Crystal; Symmetry; Method; Result
LiBH4; Pnma; r2SCAN; "abs(CQ) for B 0.121 MHz; highest-frequency B NQR line 0.060 MHz"
BaMg30NiO32; P4/mmm; r2SCAN+U; "abs(CQ) for Ni 59.1 MHz; highest-frequency Ni NQR line 29.6 MHz"
LaRh12B6; No. 166; r2SCAN; "abs(CQ) for B 0.542 MHz; highest-frequency B NQR line 0.298 MHz"
Ti3AsTe3; P63/m; r2SCAN+rVV10; "abs(CQ) for As 7.70 MHz; highest-frequency As NQR line 3.99 MHz; tellurium electric field gradient (Vzz) 7.41 ×10²¹ V/m²; (Vxx − Vyy)/Vzz at the Te site 0.74"
Fe(C3H6O)2(SCN)2; No. 2; r2SCAN+rVV10; "abs(CQ) for S 35.3 MHz; highest-frequency S NQR line 17.7 MHz"
Sr2Ni4GeSb3; P-4m2; r2SCAN; "abs(CQ) for Ge 52.6 MHz; highest-frequency Ge NQR line 8.77 MHz"
V2PdPt3; No. 65; r2SCAN; "abs(CQ) for Pd 71.5 MHz; highest-frequency Pd NQR line 19.9 MHz"
KNaIn2Cl8; No. 82; r2SCAN+rVV10; "abs(CQ) for Na 0.338 MHz; highest-frequency Na NQR line 0.169 MHz"